ScSb₂Se₂S₂Br (C2/m), ε_[010] = -1%, uniaxial by HSE06+D3(BJ) -> lowest optical phonon at the zone centre (negative if imaginary) 53.79 cm⁻¹
PdPt₅Ag₂ (Immm), ε_[001] = -1.6%, uniaxial by PET-OMat-S (machine-learned potential) -> lowest optical phonon at the zone centre (negative if imaginary) 75.71 cm⁻¹
Ca₂Sc₂Si₂O (I4/mmm) by GGA-PBEsol -> lowest optical phonon at the zone centre (negative if imaginary) 147.7 cm⁻¹
Ti3Co2Cu (P-3m1) by PET-OMat-S (machine-learned potential) -> lowest optical phonon at the zone centre (negative if imaginary) 48.95 cm⁻¹
Y₂PdTe (R3̄m) by r²SCAN -> lowest optical phonon at the zone centre (negative if imaginary) 97.30 cm⁻¹, resistivity from phonons at 300 K (in the basal plane) 81.55 μΩ cm, resistivity from phonons at 300 K (along c) 75.41 μΩ cm, electron-phonon coupling constant λ 0.612, electrons' mean free path at 300 K 3.867 nm
Pb₃ZnS₂Se₂ (R3m) by r²SCAN -> lowest optical phonon at the zone centre (negative if imaginary) -30.15 cm⁻¹
CrSi2 (Fddd), +2% biaxial strain in the (001) plane by HSE -> lowest optical phonon at the zone centre (negative if imaginary) 185.9 cm⁻¹
cubic antiperovskite Ca₃SnO, biaxially strained by +2.25% in the (110) plane by LDA -> lowest optical phonon at the zone centre (negative if imaginary) 97.46 cm⁻¹
TiNi₂ (Fd3̄m), ε_[001] = +1.6%, uniaxial by PET-OMAD-S (machine-learned potential) -> lowest optical phonon at the zone centre (negative if imaginary) 28.59 cm⁻¹
ZnAlBiTe (R3m) by r²SCAN -> lowest optical phonon at the zone centre (negative if imaginary) 39.48 cm⁻¹, mean lattice thermal conductivity at 300 K 12.20 W/(m K), lattice thermal conductivity across the c axis at 300 K 11.93 W/(m K), lattice thermal conductivity along the c axis at 300 K 12.73 W/(m K), mean lattice thermal conductivity at 300 K with a single isotope of each element 12.40 W/(m K)
Pb₄SnSe₂Te₃ (R3m) by GGA-PBEsol -> lowest optical phonon at the zone centre (negative if imaginary) 32.18 cm⁻¹
monoclinic copper germanium sulfide (Cc), ε_[001] = +1.6%, uniaxial by GGA-PBEsol -> lowest optical phonon at the zone centre (negative if imaginary) 68.31 cm⁻¹
MgCd₃Hg₂S₆ (P3m1), ε_[112̄0] = +0.8%, uniaxial by r²SCAN -> lowest optical phonon at the zone centre (negative if imaginary) 20.22 cm⁻¹
delafossite AgInO2 (R-3m) by PET-OMat-S (machine-learned potential) -> lowest optical phonon at the zone centre (negative if imaginary) 78.68 cm⁻¹
MgNiO₂ (I4₁/amd) by MACE-MPA-0 (machine-learned potential) (remark: not the ground state) -> lowest optical phonon at the zone centre (negative if imaginary) 172.1 cm⁻¹
Sc₂InAl₂N₅ (R3m) by GGA-PBEsol -> lowest optical phonon at the zone centre (negative if imaginary) 104.7 cm⁻¹, mean electronic relative permittivity 8.388, long-wavelength refractive index (mean over directions) 2.896
Sc₃GeS₂ (P3̄m1) by PET-OMAD-S (machine-learned potential) -> lowest optical phonon at the zone centre (negative if imaginary) 136.9 cm⁻¹
ZnSnAsSb (Cc) by GGA-PBEsol -> lowest optical phonon at the zone centre (negative if imaginary) 49.49 cm⁻¹
TaNi (P4/nmm) by EAM (force field) -> lowest optical phonon at the zone centre (negative if imaginary) 109.4 cm⁻¹
BeZn₂Se₂Te (P3m1) by GGA-PBEsol -> lowest optical phonon at the zone centre (negative if imaginary) 50.63 cm⁻¹, mean lattice thermal conductivity at 300 K 17.94 W/(m K), lattice thermal conductivity across the c axis at 300 K 19.64 W/(m K), lattice thermal conductivity along the c axis at 300 K 14.53 W/(m K), mean lattice thermal conductivity at 300 K with a single isotope of each element 19.24 W/(m K)
TaAlCu₄ (F4̄3m) by HISS -> lowest optical phonon at the zone centre (negative if imaginary) 67.18 cm⁻¹
HfMo₂CN₂ (I4mm) by GGA-PBEsol -> lowest optical phonon at the zone centre (negative if imaginary) -164.4 cm⁻¹
aluminum arsenide, (111)-plane biaxial strain: +2%, cell clamped out of plane by r²SCAN -> lowest optical phonon at the zone centre (negative if imaginary) 338.9 cm⁻¹, mean electronic relative permittivity 8.401, long-wavelength refractive index (mean over directions) 2.898, birefringence (extraordinary less ordinary index) -0.031 [lab value: unstrained AlAs (zincblende, F-43m): electronic permittivity = 8.16, refractive index = 3.2 (298 K)]
IrSi2 (Pnnm) by optB88-vdW -> lowest optical phonon at the zone centre (negative if imaginary) 59.71 cm⁻¹